individual Zn atom on the (110) surface of Al
functional: transition-state theory on r²SCAN+rVV10
remark: this method missed its lab check on barriers; the prefactor is assumed, and may be tenfold off
exchange rate per path with a surface atom at 25 °C: 55000 s⁻¹
exchange rate per path with a surface atom at 100 °C: 2e+06 s⁻¹
exchange rate per path with a surface atom at 250 °C: 1.2e+08 s⁻¹
exchange rate per path with a surface atom at 400 °C: 1.2e+09 s⁻¹

Co/Cu(110) (single adatom, 1.5% biaxial tensile strain)
functional: transition-state theory on PBEsol with r²SCAN+rVV10's prefactor
remark: not checked against measurements; the adatom is metastable, as it's lower once it enters or rearranges the surface; the prefactor is assumed, and may be tenfold off
exchange rate per path with a surface atom at 25 °C: 670000 s⁻¹
exchange rate per path with a surface atom at 100 °C: 1.4e+07 s⁻¹
exchange rate per path with a surface atom at 250 °C: 4.5e+08 s⁻¹
exchange rate per path with a surface atom at 400 °C: 3.1e+09 s⁻¹

Mn/Ti(0001) (single adatom, 3% biaxial tensile strain)
functional: transition-state theory on RPBE with PBEsol's prefactor
remark: not checked against measurements; functionals disagree on its spin; the prefactor is assumed, and may be tenfold off
exchange rate per path with a surface atom at 25 °C: 0.00034 s⁻¹
exchange rate per path with a surface atom at 100 °C: 0.52 s⁻¹
exchange rate per path with a surface atom at 250 °C: 2200 s⁻¹
exchange rate per path with a surface atom at 400 °C: 230000 s⁻¹

lone W adatom on the Ir-alloyed Mo(110) surface, with Ir in 25% of top-layer sites
functional: transition-state theory on PBEsol with r²SCAN+rVV10's prefactor
remark: not checked against measurements; the added element's arrangement is assumed; the prefactor is assumed, and may be tenfold off
exchange rate per path with a surface atom at 25 °C: 2.4e-16 s⁻¹
exchange rate per path with a surface atom at 100 °C: 1e-10 s⁻¹
exchange rate per path with a surface atom at 250 °C: 0.00027 s⁻¹
exchange rate per path with a surface atom at 400 °C: 1.0 s⁻¹

individual W atom on the (110) surface of Ag
functional: transition-state theory on r²SCAN+rVV10
remark: this method missed its lab check on barriers; the adatom is metastable, as it's lower once it enters or rearranges the surface; the prefactor is assumed, and may be tenfold off; only a scale, as the barrier is under 3 kT
exchange rate per path with a surface atom at 250 °C: 1.9e+11 s⁻¹
exchange rate per path with a surface atom at 400 °C: 3.3e+11 s⁻¹

individual V atom on the (100) surface of Ir
functional: transition-state theory on PBEsol with r²SCAN+rVV10's prefactor
remark: the same calculation in r2SCAN+rVV10 missed its lab check on barriers; the prefactor is assumed, and may be tenfold off
exchange rate per path with a surface atom at 25 °C: 7.2e-11 s⁻¹
exchange rate per path with a surface atom at 100 °C: 2.9e-06 s⁻¹
exchange rate per path with a surface atom at 250 °C: 0.50 s⁻¹
exchange rate per path with a surface atom at 400 °C: 410 s⁻¹

a single Hf adatom on Au(111)
functional: transition-state theory on r²SCAN+rVV10
remark: this method missed its lab check on barriers; the adatom is metastable, as it's lower once it enters or rearranges the surface; the prefactor is assumed, and may be tenfold off
exchange rate per path with a surface atom at 25 °C: 3.6e+08 s⁻¹
exchange rate per path with a surface atom at 100 °C: 2.2e+09 s⁻¹
exchange rate per path with a surface atom at 250 °C: 1.7e+10 s⁻¹
exchange rate per path with a surface atom at 400 °C: 5.3e+10 s⁻¹

individual Au atom on the (0001) surface of Mg
functional: transition-state theory on r²SCAN+rVV10
remark: this method missed its lab check on barriers; the prefactor is assumed, and may be tenfold off
exchange rate per path with a surface atom at 25 °C: 350 s⁻¹
exchange rate per path with a surface atom at 100 °C: 30000 s⁻¹
exchange rate per path with a surface atom at 250 °C: 4.8e+06 s⁻¹
exchange rate per path with a surface atom at 400 °C: 8e+07 s⁻¹

individual Nb atom on the (100) surface of Pd
functional: transition-state theory on r²SCAN+rVV10 with PBEsol's prefactor
remark: this method missed its lab check on barriers; the adatom is metastable, as it's lower once it enters or rearranges the surface; the slab's magnetism may be an artefact; the prefactor is assumed, and may be tenfold off
exchange rate per path with a surface atom at 25 °C: 2.9e+08 s⁻¹
exchange rate per path with a surface atom at 100 °C: 1.9e+09 s⁻¹
exchange rate per path with a surface atom at 250 °C: 1.7e+10 s⁻¹
exchange rate per path with a surface atom at 400 °C: 5.8e+10 s⁻¹

a single W adatom on two layers of pseudomorphic Cu on Rh(111)
functional: transition-state theory on PBEsol
remark: not checked against measurements; a lower site may have been missed; the adatom is metastable, as it's lower once it enters or rearranges the surface; it's partly embedded in the top layer; functionals disagree on its spin; the added element's arrangement is assumed; the prefactor is assumed, and may be tenfold off
exchange rate per path with a surface atom at 25 °C: 6.1e+09 s⁻¹
exchange rate per path with a surface atom at 100 °C: 3.1e+10 s⁻¹
exchange rate per path with a surface atom at 250 °C: 2.1e+11 s⁻¹
exchange rate per path with a surface atom at 400 °C: 6.5e+11 s⁻¹